Computed values

Task: estimate the r²SCAN result for the (10-1) facet of monoclinic Ti6ON5 (space group C2/m, No. 12).
Answer: surface energy 1.51 J/m2

Task: estimate the r²SCAN result for the (01-12) facet of rhombohedral NdTh (space group R-3m, No. 166).
Answer: surface energy 0.95 J/m2

Task: estimate the r²SCAN result for the (101) facet of tetragonal ZnGa2SiAs4 (space group I-42m, No. 121).
Answer: surface energy 0.94 J/m2

Q: What does r²SCAN give for the (310) facet of orthorhombic Na2AuBi (space group Cmcm, No. 63)?
A: The surface energy is 0.36 J/m2.

Task: estimate the r²SCAN result for the (010) facet of monoclinic K2GeOS2 (space group P21/c, No. 14).
Answer: surface energy 0.14 J/m2

Task: estimate the r2SCAN+rVV10 result for the (110) facet of monoclinic Cu2Ga2Te3S (space group C2, No. 5).
Answer: surface energy 0.53 J/m2

Q: What does r²SCAN give for the (110) facet of cubic ordered Mg0.75Zn0.25S (space group P-43m, No. 215)?
A: The surface energy is 0.64 J/m2.

Q: What does r²SCAN give for the (11-21) facet of hexagonal PrNiHg (space group P-62m, No. 189) (nonmagnetic calculation)?
A: The surface energy is 0.98 J/m2.

Q: What does r²SCAN give for the (11-26) facet of rhombohedral V3Ru4Si (space group R-3m, No. 166)?
A: The surface energy is 2.81 J/m2.

Task: estimate the r²SCAN result for the (101) facet of monoclinic BaSi(PO4)2 (space group C2/m, No. 12).
Answer: surface energy 0.78 J/m2

Task: estimate the r²SCAN result for the (10-11) facet of C40 niobium digermanide.
Answer: surface energy 1.47 J/m2

Q: What does r²SCAN give for the (001) facet of triclinic Bi4MnFe3O12 (space group P1, No. 1) (remark: may be polar)?
A: The surface energy is 0.85 J/m2.